Calculations on an O-vacancy defect near the HfO2(100) (orthorhombic)/Al2O3 (amorphous) interface (2.8 Å into the orthorhombic HfO2 from interface 2, at a site bonded to 4 Hf, Fermi level at the VBM of orthorhombic HfO2, against O2 molecules) with HISS (remark: one site in one model; not checked against measurements) yield a defect formation energy in charge state +1 of 2.24 eV, a defect formation energy in charge state 0 of 6.62 eV, a defect formation energy in charge state -1 of 12.72 eV and a defect formation energy in charge state -2 of 19.10 eV.
Calculations on Ni(CH2CHCH2)2/NiSi(010) (Ni/Si-terminated, axis convention b < a < c) with optB88-vdW//rev-vdW-DF2 (remark: the same calculation in rev-vdW-DF2 missed its lab check; some starts fell apart, so it may be short-lived) yield an adsorption energy E_ads (negative = bound) of -3.36 eV and an E_form (ref. Ni(s), CH4(g), H2(g)) of 3.91 eV.
Calculations on the reaction Pt(MeCp)(CH3)3(g) + CH3CH(CH3)OH(g) → Pt(s) + cyclo[C(CH2)CHCHCHCH](g) + CH3C(CH3)O(g) + 3 CH4(g) with r²SCAN+rVV10//rev-vdW-DF2 (remark: this method missed its lab check, putting depositions too far uphill) yield a reaction energy without zero-point or thermal corrections of -1.10 eV, a reaction free energy at 200 °C with each gas at 1 bar of -3.26 eV, a reaction free energy at 300 °C with each gas at 1 bar of -3.65 eV and a reaction free energy at 400 °C with each gas at 1 bar of -4.04 eV.
Calculations on SiHCl3* → SiCl3* + H* over Si-terminated tetragonal WSi2(112) in the presence of 4.8 CH3 per nm² (lateral cell area: 1.24 nm²) with r²SCAN+rVV10//rev-vdW-DF2 (remark: the same calculation in rev-vdW-DF2 missed its lab check on clean surfaces' barriers; the layer rearranges into a higher form than its reference, and a lower one may exist; it binds differently on the clean surface) yield a transition-state energy relative to that on the clean surface, both referenced to the gas phase of 1.25 eV.
Calculations on vacancy-assisted calcium migration in TiN (titanium nitride) [Fm-3m] (replacing titanium, with a titanium-site vacancy as its partner) with r²SCAN (remark: not checked against measurements) yield a binding energy of the solute–vacancy pair (positive values mean binding) of 0.02 eV.
Calculations on the gas-phase reaction Sn(N(CH3)2)4 + HCl → Sn(N(CH3)2)3Cl + HN(CH3)2 with collision theory for hard spheres 5 Å across (remark: not checked against measurements; no saddle was found, and the real rate may be far lower) yield an upper limit to log₁₀ k at 100 °C (high-pressure limit, k in cm³ molecule⁻¹ s⁻¹) of -9.4, an upper limit to log₁₀ k at 200 °C (high-pressure limit, k in cm³ molecule⁻¹ s⁻¹) of -9.4, an upper limit to log₁₀ k at 300 °C (high-pressure limit, k in cm³ molecule⁻¹ s⁻¹) of -9.3 and an upper limit to log₁₀ k at 400 °C (high-pressure limit, k in cm³ molecule⁻¹ s⁻¹) of -9.3.
Calculations on the reaction Zr(N(CH3)2)* + H* → Zr* + HN(CH3)2* on Al-terminated D023-ZrAl3(110) with harmonic transition-state theory on optB88-vdW//rev-vdW-DF2 (remark: the same calculation in rev-vdW-DF2 missed its lab check on barriers) yield a log10(kf/s⁻¹) at 200 °C, per site at unit coverages of -11.3, a log10(kf/s⁻¹) at 300 °C, per site at unit coverages of -7.2, a log10(kf/s⁻¹) at 400 °C, per site at unit coverages of -4.3 and a log10 of the backward rate constant in site⁻¹ s⁻¹ at 300 °C and unit coverages of 1.0.
Calculations on the [Ti(HPO4)2(OH)2(H2O)]²⁻ dianion in the aqueous phase (distorted octahedral, singlet, ligand bound by 3 phosphoryl O, protonated at phosphoryl O ×2; ligand, in any protonation state: phosphate) with B3LYP-D4/C-PCM with no outer waters yield a length of the O–H bond to the most positive H atom of 0.969 Å, a ZPE of 280.9 kJ mol⁻¹ and a ligancy of Ti of 6.
Calculations on a Ga atom (bonded to 4 O; 3.96 Å from the defect) at interstitial H (charge -1; as a hydroxyl; nearest metals Ga at 2.4 Å, Ga at 2.4 Å, Ga at 2.6 Å, Ga at 2.9 Å and Ga at 3.0 Å) in amorphous gallium zinc oxide with an atomic Ga:Zn ratio of 2:1 with LAK on r²SCAN geometries (remark: such values missed their lab check; a learned potential made the glass; metals trap two of the electrons; includes a lasting rearrangement of the glass) yield a ⁷¹Ga quadrupole coupling C_Q (eQV_zz/h) of 8.6 MHz.
Calculations on the sulfur-fluorine pair (S(C)–F(i)) in 4H-silicon carbide [P63mc] (global-minimum configuration found for each charge state) with DD-r²SCAN (remark: not checked against measurements) yield an algebraically smallest eigenvalue of Pij, the elastic dipole tensor, in the 0 charge state (positive if the crystal expands) of 25.2 eV, a second-largest principal component of the elastic dipole tensor for charge state 0 (positive if the defect expands the lattice) of 25.4 eV and a maximum eigenvalue of the elastic dipole tensor Pij for q = 0 (positive = expansive) of 26.9 eV.
With rev-vdW-DF2, we obtain for an ordered monolayer of the carboxylic acid C8H8O2 (R-COOH → RCOO* + H*, R = benzyl, H* on a surface anion) on clean (-111) surface of monoclinic HfO2 (packing density 4.58 molecules/nm², 2 per supercell) a mean number of adsorbate–substrate bonds of 1.5 per molecule and an average distance from the adsorbate's O to the surface Hf atoms it is bonded to of 2.17 Å.
With PBEsol, we obtain for a single Mo adatom at an A step (with a square microfacet) of Au(111) (remark: the adatom is metastable, as it's lower once it enters or rearranges the surface) a step-foot site energy referenced to the terrace of -1.160 eV.